First-principles data

Calculations on tetragonal Zn2MgSSe2 (space group I-4m2) with DFT (PBE) (remark: without LO-TO splitting) yield a top optical phonon of 329 cm-1.